Relaxed structures from a DFT study of an O vacancy near the interface of amorphous SiO2 on β-Ga2O3(-201)

They can include metastable forms and reference structures, such as a clean host or a free molecule. Learned potentials proposed many of the starting structures, and made any amorphous part.

A reaction's end (Ga60H2O155Si33, charge +2), relaxed in HSE06:
250
Lattice="10.5862 0 0 0.3246 10.5813 0 0 0 27.0751" pbc="T T T"
Ga 4.122 6.851 0.298
Ga 8.008 0.62 0.354
Ga 10.278 2.923 0.643
Ga 1.766 4.796 0.683
O 9.787 1.146 0.839
O 3.517 5.199 0.862
O 5.835 7.205 0.917
O 8.065 9.432 0.916
O 1.44 3.062 1.118
O 8.977 6.548 1.053
O 2.076 0.345 1.207
Ga 6.394 8.869 1.306
O 10.773 8.901 1.276
O 6.968 1.666 1.413
O 3.064 8.024 1.388
O 4.133 2.418 1.486
O 6.311 4.513 1.478
O 5.159 10.142 1.529
O 9.101 3.877 1.615
O 0.858 5.999 1.716
Ga 4.57 4.128 2.211
Ga 0.166 0.117 2.262
Ga 5.337 1.249 2.317
Ga 7.455 3.263 2.291
Ga 6.598 6.142 2.338
Ga 9.046 8.506 2.288
Ga 2.489 2.135 2.396
Ga 1.503 7.583 2.41
Ga 3.538 9.644 2.392
Ga 9.708 5.5 2.532
O 7.208 8.047 2.986
O 0.796 1.564 3.305
O 1.724 9.349 3.325
O 9.544 10.098 3.27
O 3.49 0.78 3.449
O 2.99 3.716 3.407
O 5.094 5.722 3.401
O 10.046 7.326 3.427
O 5.799 2.908 3.456
O 7.974 5.375 3.464
O 6.366 0.156 3.66
O 8.528 2.327 3.687
O 4.534 8.597 3.699
O 10.719 4.439 3.772
O 2.323 6.596 3.816
Ga 8.044 0.644 4.155
Ga 10.236 2.729 4.169
Ga 1.856 4.869 4.211
Ga 6.199 9.093 4.243
Ga 4.056 6.921 4.251
Ga 1.579 9.452 5.202
Ga 3.448 0.971 5.276
Ga 5.625 3.115 5.25
Ga 7.811 5.258 5.289
Ga 9.976 7.349 5.28
O 5.111 1.457 5.897
O 7.298 3.602 5.894
O 9.481 5.701 5.938
O 1.051 7.825 5.891
O 3.234 9.893 5.87
O 0.084 0.06 6.004
O 8.78 8.531 6.04
O 7.911 0.741 6.055
O 2.305 2.171 6.093
O 10.12 2.849 6.065
O 4.484 4.3 6.081
O 1.717 4.965 6.1
O 6.635 6.445 6.062
O 3.895 7.079 6.115
O 6.056 9.201 6.087
Ga 0.718 1.597 7.017
Ga 9.433 10.073 7.012
Ga 6.135 0.395 7.105
Ga 8.328 2.494 7.052
Ga 2.929 3.729 7.068
Ga 10.548 4.583 7.095
Ga 5.096 5.829 7.078
Ga 2.126 6.717 7.078
Ga 7.242 7.963 7.094
Ga 4.273 8.842 7.101
O 9.518 1.251 8.065
O 1.141 3.358 8.143
O 3.328 5.475 8.122
O 0.585 6.121 8.147
O 5.501 7.606 8.113
O 2.734 8.247 8.133
O 7.639 9.717 8.106
O 4.88 10.404 8.124
O 6.81 1.908 8.186
O 8.99 3.974 8.184
O 1.674 0.547 8.31
O 10.429 9.019 8.305
O 3.944 2.707 8.364
O 6.118 4.783 8.356
O 8.263 6.882 8.365
Ga 3.361 1.038 8.816
Ga 9.98 7.321 8.803
Ga 1.552 9.436 8.841
Ga 5.634 3.109 8.94
Ga 7.814 5.182 8.88
Ga 9.386 1.381 9.875
Ga 5.385 7.7 9.945
Ga 7.494 9.869 9.949
Ga 1.015 3.469 9.991
Ga 3.226 5.575 9.956
O 4.897 6.039 10.533
O 7.062 8.172 10.531
O 9.191 10.318 10.475
O 0.409 1.852 10.606
O 2.675 3.952 10.62
O 3.124 1.213 10.662
O 9.902 7.366 10.694
O 1.416 9.482 10.708
O 5.632 3.278 10.819
O 7.709 5.244 10.79
O 2.175 6.83 10.818
O 4.339 8.926 10.783
O 6.035 0.384 10.871
O 10.444 4.647 10.901
O 8.323 2.331 11.234
Ga 4.284 0.067 11.62
Ga 8.114 7.085 11.594
Ga 10.323 9.213 11.58
Ga 0.62 6.224 11.656
Ga 5.812 4.947 11.801
Ga 2.803 8.409 11.787
Ga 1.515 0.756 11.882
Ga 8.872 4.181 11.897
Ga 6.434 1.915 11.991
Ga 3.567 2.914 12.016
O 8.838 8.667 12.588
O 10.433 0.216 12.66
O 4.745 1.597 12.719
O 6.489 6.476 12.717
O 3.069 10.088 12.653
Ga 9.151 1.469 12.794
O 0.801 7.86 12.83
O 1.967 2.356 12.897
O 4.249 4.501 12.851
O 8.996 5.952 12.939
O 1.482 5.196 13.016
O 3.775 7.371 13.147
O 6.919 3.627 13.179
O 9.707 3.149 13.278
O 7.552 0.704 13.357
Ga 3.128 5.733 13.645
Ga 0.861 3.574 13.705
Ga 5.5 7.443 13.902
Ga 8.204 9.597 13.984
H 4.651 9.687 14.078
H 5.371 9.701 14.33
Si 8.353 6.553 14.361
Si 0.531 7.854 14.443
O 7.348 7.973 14.507
Si 6.906 3.826 14.828
O 0.757 9.373 14.909
O 9.687 7.273 14.991
O 7.675 5.272 15.11
O 1.606 6.854 15.099
O 0.679 4.193 15.41
O 7.595 2.506 15.511
O 5.423 3.9 15.51
O 4.913 7.056 15.535
O 8.982 0.12 15.593
O 3.089 5.129 15.638
Si 1.452 5.468 15.964
Si 0.338 10.368 16.1
O 0.896 1.143 16.239
O 3.086 2.744 16.333
Si 7.941 1.204 16.398
Si 4.082 4.014 16.398
O 3.841 9.216 16.833
O 6.681 0.333 16.908
Si 4.831 7.912 16.872
Si 1.966 1.959 17.214
O 6.335 8.436 17.219
O 0.883 5.889 17.378
O 0.416 9.478 17.414
O 8.852 1.607 17.645
O 4.358 4.461 17.926
O 2.869 0.939 18.033
O 4.19 7.034 18.068
Si 6.633 9.777 18.065
O 8.1 4.028 18.169
O 1.229 2.911 18.288
Si 3.686 10.025 18.25
O 6.401 5.945 18.743
O 9.049 6.351 18.659
Si 8.432 2.608 18.85
Si 4.803 5.761 18.839
Si 10.666 6.207 18.755
O 5.218 10.098 18.825
Si 0.888 9.144 18.939
Si 7.846 5.348 19.082
O 2.474 9.383 19.121
O 7.884 9.543 19.058
O 0.642 7.601 19.288
O 7.066 2.08 19.538
Si 0.575 3.38 19.714
O 0.428 4.985 19.723
O 9.701 2.689 19.827
O 10.452 10.057 19.8
Si 8.927 9.754 20.302
O 4.272 5.763 20.351
O 7.844 4.894 20.625
O 1.398 3.025 21.022
Si 6.904 1.5 21.062
O 8.061 0.398 21.169
O 5.446 0.842 21.249
O 9.062 8.502 21.309
O 3.283 10.239 21.704
Si 7.268 4.302 22.031
Si 4.363 5.523 21.974
Si 4.1 0.773 22.147
O 7.29 2.688 22.069
O 3.507 2.253 22.155
O 5.71 4.669 22.2
Si 2.306 3.293 22.332
O 2.996 4.749 22.371
O 0.861 8.755 22.509
Si 9.807 8.604 22.761
Si 2.14 9.737 22.807
O 4.496 6.83 22.917
O 8.251 4.878 23.159
O 1.17 0.544 23.285
O 9.259 9.94 23.507
O 9.324 7.285 23.557
O 4.531 0.471 23.669
O 1.42 3.055 23.686
O 3.041 9.153 24.009
Si 8.258 6.182 24.118
O 6.728 6.624 24.225
Si 0.89 1.683 24.369
Si 5.215 7.151 24.37
O 5.505 8.733 24.64
Si 4.38 9.86 24.628
O 9.899 1.567 24.705
Si 8.972 0.216 24.874
O 7.66 0.71 25.644
O 8.699 5.777 25.602
O 4.294 6.645 25.581
O 1.641 1.407 25.794
O 9.909 9.709 25.931
O 4.062 10.452 26.103
O 10.798 7.234 26.307
O 1.79 9.363 26.333
Si 2.244 0.161 26.648
O 10.707 4.651 26.724
Si 0.356 8.781 26.695
Si 9.768 6.044 26.756
